Calculated properties

Crystal	Symmetry	Case	Method	Remark	Result
Ta2Co5Ir	P4/mmm	-	r2SCAN	-	E_f -0.19 eV per atom
CdIn32Sn8S31	P1	-	HSEsol	-	average volume per atom 26.3 A^3/atom
Sc4O5	I4/m, no. 87	-	r2SCAN	-	ρ_calc 4.13 g/cc; energy above the lowest-energy combination of other phases 89 meV/atom; E_coh per atom 6.85 eV per atom; electronic DOS g(E_F) 0.33 per eV per atom
Fe15Co12Cu2Ga3	P4/mmm	(001) surface, slab: large	RPBE	-	E_ads(H) from RPBE -0.32 eV; E_ads(N) from RPBE -1.05 eV; RPBE adsorption energy difference E_ads(H) − E_ads(N) 0.73 eV
Sr5CaIr4O18	Pc, no. 7	-	r2SCAN	-	E_f -1.85 eV per atom
wurtzite ZnS(11-20) slab	-	-	the study of adsorption in HSE06 (starting from r2SCAN's structures)	-	CO adsorption energy (HSE06) -0.23 eV
KAl3O5	P212121, no. 19	-	r2SCAN	-	ρ_calc 2.79 g/cc; energy above the lowest-energy combination of other phases 31 meV/atom; E_coh per atom 5.93 eV per atom
Ge3Si(01-11) slab	P3m1, no. 156	-	r2SCAN+rVV10	may be polar	surface energy γ 1.39 J m-2
In2TiWB4O6N4	P312	(2-1-13) surface	r2SCAN	-	surface energy γ 1.11 J m-2
NiPtPb3	P-3m1, no. 164	no spin	r2SCAN	-	ρ_calc 12.73 g/cc; E_coh per atom 3.82 eV per atom; electronic DOS g(E_F) 0.431 per eV per atom
CoNi5Al2	I4/mmm, no. 139	-	r2SCAN	-	incompressibility 196 GPa
BaMgO2	P3121, no. 152	-	DD-RSH-CAM with spin-orbit coupling	-	theoretical band gap E_g 6.34 eV